formula	space group	system	theory	wavenumber of the lowest-lying optical phonon at the Brillouin zone centre (negative if imaginary) [cm⁻¹]
LiCo2Si	No. 225	-	AM05	260.9
CoSnO2	No. 194	with the lattice vectors of CrSnO2	r2SCAN	44.10